Simulation summary

GGA-PBEsol run on ZnRh4Ge2 in P4/mmm, no. 123, point defect Cd_{Zn}, 1 in 4 finished: substitution energy E_sub = 1.48 eV
GGA-PBEsol run on fcc iron in Fm-3m, no. 225, point defect Ge_{Fe}, 1 in 27 (remark: doubtful) finished: substitution energy E_sub = -0.75 eV
GGA-PBEsol run on Sc5In2Al in Fmmm, Zn substituting for Al, 1 in 4 (remark: doubtful: it relaxed to a cell whose proportions differ from the given one's by over 8%) finished: substitution energy E_sub = 0.60 eV
GGA-PBEsol run on ordered In0.5Al0.5P in Aem2, no. 39, point defect Sn_{In} (site 1 of 2), 1 in 8 (remark: doubtful) finished: substitution energy E_sub = 1.01 eV
HSE06+D3(BJ) run on sudovikovite (platinum diselenide), point defect Be_{Pt}, 1 in 9 (remark: doubtful: it includes the strain energy of another functional's geometry) finished: substitution energy E_sub = 0.72 eV
r2SCAN meta-GGA run on AgLaOSe in P4/nmm, no. 129, point defect Ca_{Ag}, 1 in 8 finished: substitution energy E_sub = -1.24 eV
r2SCAN meta-GGA run on AlRh5Mg2B2 in P4/mbm, no. 127, point defect Ga_{B}, 1 in 8 finished: substitution energy E_sub = 1.43 eV
HSE06 hybrid DFT run on Ca2Cu3InGa4 in P-4m2, Pb substituting for In, 1 in 4 finished: substitution energy E_sub = 0.41 eV
MACE-MPA-0 (machine-learned potential) run on Al6Ge5 in R-3c, no. 167, point defect Sb_{Ge} (6-fold site), 1 in 30 finished: substitution energy E_sub = 0.04 eV
GGA-PBEsol run on CaF2 (calcium fluoride) in Fm-3m, no. 225, point defect Zr_{Ca}, 1 in 8 finished: substitution energy E_sub = 4.50 eV
SevenNet-l3i5 (machine-learned potential) run on Sc7Te in Cmcm, P substituting for Te, 1 in 4 finished: substitution energy E_sub = -0.79 eV
r2SCAN meta-GGA run on cadmium germanium phosphide chalcopyrite, point defect F_{P}, 1 in 16 finished: substitution energy E_sub = -1.37 eV
r2SCAN meta-GGA run on Zn7Pt in Fm-3m, no. 225, point defect Au_{Pt}, 1 in 4 (remark: doubtful) finished: substitution energy E_sub = 1.20 eV
GGA-PBEsol run on Lu2C3N6 in R32, no. 155, point defect P_{N}, 1 in 24 finished: substitution energy E_sub = 2.24 eV
PET-MAD-S 1.6 (machine-learned potential) run on NiAs-type AlP in P63/mmc, Si substituting for P, 1 in 24 finished: substitution energy E_sub = 1.93 eV
r2SCAN meta-GGA run on Rh6LaSe8 in R-3, no. 148, point defect P_{Se} (3-fold site), 1 in 16 finished: substitution energy E_sub = 0.10 eV
vdW-DF-cx run on Sc3N2 in R-3m, S substituting for N, 1 in 14 (remark: doubtful: it includes the strain energy of another functional's geometry) finished: substitution energy E_sub = 1.30 eV
HSE06 hybrid DFT run on SnGe2STe2 in P3m1, Al substituting for Ge (next to 3 S and 3 Te), 1 in 8 (remark: doubtful: it includes the strain energy of another functional's geometry) finished: substitution energy E_sub = -0.33 eV
r2SCAN meta-GGA run on La9Al3O2 in P-3m1, N substituting for O, 1 in 4 finished: substitution energy E_sub = 2.67 eV
PET-MAD-S 1.6 (machine-learned potential) run on ZnAu2Sc in Fm-3m, no. 225, point defect Y_{Sc}, 1 in 8 finished: substitution energy E_sub = -0.01 eV
SOGGA run on ilmenite-type ZnGeO3 in R-3, Mn substituting for Ge, 1 in 8 (remark: doubtful: it includes the strain energy of another functional's geometry) finished: substitution energy E_sub = 0.21 eV
HSE06 hybrid DFT run on NiAs-type titanium monosulfide, point defect Au_{Ti}, 1 in 18 (remark: doubtful: it includes the strain energy of another functional's geometry) finished: substitution energy E_sub = 4.50 eV
r2SCAN+SOC run on HgNaRb2F6 in Fm-3m, no. 225, point defect Cd_{Hg}, 1 in 4 (remark: doubtful: it includes the strain energy of another functional's geometry) finished: substitution energy E_sub = -2.33 eV
MACE-MPA-0 (machine-learned potential) run on Sc3Mg5 in Cmmm, no. 65, point defect Mn_{Sc} (14-fold site), 1 in 12 finished: substitution energy E_sub = 0.95 eV
GGA-PBEsol run on FeMn3Ti4 in P4/mmm, no. 123, point defect Mg_{Ti} (next to 8 Mn), 1 in 16 finished: substitution energy E_sub = 2.05 eV
r2SCAN+rVV10 run on CuPdHf6 in C2/m, no. 12, point defect Ag_{Cu}, 1 in 4 finished: substitution energy E_sub = 0.25 eV
r2SCAN meta-GGA run on Nb2Zr3CN4 in Cm, no. 8, point defect Ti_{Nb} (next to 3 C and 3 N), 1 in 6 finished: substitution energy E_sub = -1.04 eV
GGA-PBEsol run on In3Pt2Ca3 in P31m, no. 157, point defect Pd_{Pt}, 1 in 6 finished: substitution energy E_sub = 0.30 eV
HSE06 hybrid DFT run on In5Ga2Sb7 in I-4m2, S substituting for Sb (site 3 of 4), 1 in 14 (remark: doubtful: the k-mesh, or the interpolation on it, may be too coarse) finished: substitution energy E_sub = 0.13 eV
LAK run on zinc-blende ZnO, point defect Br_{O}, 1 in 16 (remark: doubtful: it includes the strain energy of another functional's geometry) finished: substitution energy E_sub = 3.27 eV
r2SCAN meta-GGA run on AlRuMnTi in F-43m, no. 216, point defect Zn_{Mn}, 1 in 8 (remark: doubtful) finished: substitution energy E_sub = -0.11 eV
r2SCAN meta-GGA run on Pd7La in Fm-3m, no. 225, point defect Y_{La}, 1 in 4 finished: substitution energy E_sub = -0.26 eV